Calculated properties

We ran PBEsol ΔSCF on HSE06 geometries on a Zr atom (bonded to 6 O at 2.07 to 2.28 Å; 2.2 Å from the defect's centre; 4.0 Å into the orthorhombic Hf0.5Zr0.5O2 from the interface) at an O vacancy (charge +1; spin moment 1 μB; 4.5 Å into the orthorhombic Hf0.5Zr0.5O2 from the interface) in a stack of orthorhombic Hf0.5Zr0.5O2(100) on amorphous SiO2 (remark: atoms' shifts narrowly missed their lab check; one small model of the interface; the alloy is an ordered stand-in; includes a move of the unpaired electrons, which photoemission may not show) and found that its Zr 3d core-level shift due to final-state effects, taking as reference the mean line inside the defect-free orthorhombic Hf0.5Zr0.5O2 film is -0.55 eV.